First-principles data

Compound; Symmetry; System; Functional; Remark; Theoretical maximum bandgap in the neighbourhood of the Fermi energy [eV]; Theoretical gap between the highest occupied and lowest unoccupied levels [eV]
W2Mo2SSe7; Pm, No. 6; neutral vacancy on the selenium sublattice (V_Se) (site 4 of 7), 24-atom cell; GFN1-xTB (tight binding); doubtful: it relaxed to a cell whose proportions differ from the given one's by over 8%; 0.411; 0.411